Computed values

With r²SCAN, we obtain for NiTeSe2 (R-3m) a mean Bader basin volume (Ni) of 10.8 Å³, a mean Bader basin volume (Te) of 32.1 Å³ and a mean Bader basin volume (Se) of 23.8 Å³.
With r²SCAN, we obtain for Rh3PtGa (C2/c) a mean Bader basin volume (Rh) of 14.4 Å³, a mean Bader basin volume (Pt) of 16.4 Å³ and a mean Bader basin volume (Ga) of 10.8 Å³.
Calculations on GaZnFe2 (P4/mmm) with r²SCAN yield a mean Bader basin volume (Fe) of 12.3 Å³, a mean Bader basin volume (Zn) of 12.6 Å³ and a mean Bader basin volume (Ga) of 13.9 Å³.
Calculations on AuPtSrBa (P3m1) with r²SCAN yield a mean Bader basin volume (Ba) of 29.1 Å³, a mean Bader basin volume (Sr) of 22.4 Å³, a mean Bader basin volume (Pt) of 35.6 Å³ and a mean Bader basin volume (Au) of 36.0 Å³.